First-principles data

Crystal  Symmetry  System  Theory  Remark  Result
Y2Mo2C3  C2/m, #12  -  PBEsol+DMFT  -  largest long-lived d-shell local moment in the paramagnetic state 0.071 μ_B; largest equal-time local magnetic moment of any d shell 1.731 μ_B; quasiparticle mass enhancement factor m*/m_b 1.052
Hf2ZrNi4P4  I-42m, #121  -  PBEsol+DMFT  -  largest long-lived d-shell local moment in the paramagnetic state 0.050 μ_B; largest equal-time local magnetic moment of any d shell 0.972 μ_B; quasiparticle mass enhancement factor m*/m_b 1.165
orthorhombic perovskite SrMoO3  Imma, #74  (001)-plane biaxial strain: -1.6%  PBEsol+DMFT  -  largest long-lived d-shell local moment in the paramagnetic state 0.486 μ_B; largest equal-time local magnetic moment of any d shell 1.760 μ_B; quasiparticle mass enhancement factor m*/m_b 1.490
Ni6AlSe2  I4mm, #107  -  PBEsol+DMFT  -  largest long-lived d-shell local moment in the paramagnetic state 0.244 μ_B; largest equal-time local magnetic moment of any d shell 1.015 μ_B; quasiparticle mass enhancement factor m*/m_b 1.615
PdMn  P4/mmm, #123  -  PBEsol+DMFT  -  largest long-lived d-shell local moment in the paramagnetic state 3.844 μ_B; largest equal-time local magnetic moment of any d shell 3.945 μ_B
FeCdGe2As4  I-4  -  PBEsol+DMFT  -  largest long-lived d-shell local moment in the paramagnetic state 2.834 μ_B; largest equal-time local magnetic moment of any d shell 2.961 μ_B
Na2PbMnP2O8  P-3m1, #164  -  PBEsol+DMFT  -  largest long-lived d-shell local moment in the paramagnetic state 4.849 μ_B; largest equal-time local magnetic moment of any d shell 4.864 μ_B
CrCo3  Pmmm, #47  -  PBEsol+DMFT  -  largest long-lived d-shell local moment in the paramagnetic state 0.546 μ_B; largest equal-time local magnetic moment of any d shell 2.050 μ_B; quasiparticle mass enhancement factor m*/m_b 1.671
Hf4Mn2Fe3Co3  C2/m, #12  -  PBEsol+DMFT  -  largest long-lived d-shell local moment in the paramagnetic state 1.261 μ_B; largest equal-time local magnetic moment of any d shell 2.340 μ_B; quasiparticle mass enhancement factor m*/m_b 1.875
Mn2Ag2AsS6  C2/m  C2/m order with 67% unlike pairs  PBEsol+DMFT  not the ground state  largest long-lived d-shell local moment in the paramagnetic state 2.032 μ_B; largest equal-time local magnetic moment of any d shell 2.522 μ_B
Sc3RhCo2  I4/mmm, #139  56% unlike-species pairs, I4/mmm ordering  PBEsol+DMFT  -  largest long-lived d-shell local moment in the paramagnetic state 0.218 μ_B; largest equal-time local magnetic moment of any d shell 1.420 μ_B; quasiparticle mass enhancement factor m*/m_b 1.393
Ca3Fe2O5Br2  I4/mmm  -1.5% biaxial strain in the (001) plane  PBEsol+DMFT  -  largest long-lived d-shell local moment in the paramagnetic state 4.577 μ_B; largest equal-time local magnetic moment of any d shell 4.615 μ_B
MnFePd2Ni4  Pmm2  -  PBEsol+DMFT  -  largest long-lived d-shell local moment in the paramagnetic state 3.725 μ_B; largest equal-time local magnetic moment of any d shell 3.854 μ_B
Ca2RuAgO6  R3, #146  -  PBEsol+DMFT  -  largest long-lived d-shell local moment in the paramagnetic state 0.873 μ_B; largest equal-time local magnetic moment of any d shell 1.872 μ_B; quasiparticle mass enhancement factor m*/m_b 1.742
ordered TiTe0.5Se0.5  P-6m2, #187  fixed Zr2TeSe cell  PBEsol+DMFT  -  largest long-lived d-shell local moment in the paramagnetic state 0.449 μ_B; largest equal-time local magnetic moment of any d shell 1.765 μ_B; quasiparticle mass enhancement factor m*/m_b 1.524
CoNiW2P4  P-3m1, #164  4.5 GPa  PBEsol+DMFT  -  largest long-lived d-shell local moment in the paramagnetic state 0.064 μ_B; largest equal-time local magnetic moment of any d shell 1.300 μ_B; quasiparticle mass enhancement factor m*/m_b 1.109
LaNiSn2  Cmcm  -  PBEsol+DMFT  -  largest long-lived d-shell local moment in the paramagnetic state 0.058 μ_B; largest equal-time local magnetic moment of any d shell 0.954 μ_B; quasiparticle mass enhancement factor m*/m_b 1.125
PtNi2Si4  R-3m, #166  -  PBEsol+DMFT  -  largest long-lived d-shell local moment in the paramagnetic state 0.000 μ_B; largest equal-time local magnetic moment of any d shell 0.971 μ_B; quasiparticle mass enhancement factor m*/m_b 1.043
LiMnSb  P4/nmm  -  PBEsol+DMFT  not the ground state  largest long-lived d-shell local moment in the paramagnetic state 3.795 μ_B; largest equal-time local magnetic moment of any d shell 3.899 μ_B
FeBiO4  I4_1/a, #88  1.5 GPa  PBEsol+DMFT  -  largest long-lived d-shell local moment in the paramagnetic state 3.109 μ_B; largest equal-time local magnetic moment of any d shell 3.382 μ_B
CrW3C2N2  P-6m2  -  PBEsol+DMFT  -  largest long-lived d-shell local moment in the paramagnetic state 0.645 μ_B; largest equal-time local magnetic moment of any d shell 2.035 μ_B; quasiparticle mass enhancement factor m*/m_b 1.415
Ni4Cu3  I4/mmm, #139  fixed Zn4Cu3 cell  PBEsol+DMFT  -  largest long-lived d-shell local moment in the paramagnetic state 0.429 μ_B; largest equal-time local magnetic moment of any d shell 1.030 μ_B; quasiparticle mass enhancement factor m*/m_b 2.805
MnTeS2  R-3m, #166  (0001)-plane biaxial strain: -1%  PBEsol+DMFT  -  largest long-lived d-shell local moment in the paramagnetic state 2.200 μ_B; largest equal-time local magnetic moment of any d shell 2.660 μ_B
BaSrRhPb  R3m, #160  -  PBEsol+DMFT  -  largest long-lived d-shell local moment in the paramagnetic state 0.082 μ_B; largest equal-time local magnetic moment of any d shell 1.046 μ_B; quasiparticle mass enhancement factor m*/m_b 1.063
CoPdPt  Imm2  on the lattice of CoPdNi  PBEsol+DMFT  -  largest long-lived d-shell local moment in the paramagnetic state 1.072 μ_B; largest equal-time local magnetic moment of any d shell 1.700 μ_B; quasiparticle mass enhancement factor m*/m_b 2.087
Hf3VN  Pm-3m  -  PBEsol+DMFT  -  largest long-lived d-shell local moment in the paramagnetic state 1.049 μ_B; largest equal-time local magnetic moment of any d shell 2.217 μ_B; quasiparticle mass enhancement factor m*/m_b 1.641
Co2Pb5  R-3m, #166  fixed Pt2Pb5 cell  PBEsol+DMFT  -  largest long-lived d-shell local moment in the paramagnetic state 0.571 μ_B; largest equal-time local magnetic moment of any d shell 1.518 μ_B; quasiparticle mass enhancement factor m*/m_b 1.664
Ti2Pt2InSb  I-42d, #122  (001)-plane biaxial strain: -1.2%  PBEsol+DMFT  -  largest long-lived d-shell local moment in the paramagnetic state 0.061 μ_B; largest equal-time local magnetic moment of any d shell 1.599 μ_B
3R-Nb2CS2  -  -  PBEsol+DMFT  -  largest long-lived d-shell local moment in the paramagnetic state 0.101 μ_B; largest equal-time local magnetic moment of any d shell 1.662 μ_B; quasiparticle mass enhancement factor m*/m_b 1.045
RhCo7  Fm-3m  -  PBEsol+DMFT  -  largest long-lived d-shell local moment in the paramagnetic state 0.754 μ_B; largest equal-time local magnetic moment of any d shell 1.615 μ_B; quasiparticle mass enhancement factor m*/m_b 2.077
LaFeIrSn2  I-4m2, #119  -  PBEsol+DMFT  not the ground state  largest long-lived d-shell local moment in the paramagnetic state 1.930 μ_B; largest equal-time local magnetic moment of any d shell 2.396 μ_B; quasiparticle mass enhancement factor m*/m_b 3.289
Ni6ZnPb  P-6m2, #187  -  PBEsol+DMFT  -  largest long-lived d-shell local moment in the paramagnetic state 0.182 μ_B; largest equal-time local magnetic moment of any d shell 0.988 μ_B; quasiparticle mass enhancement factor m*/m_b 1.878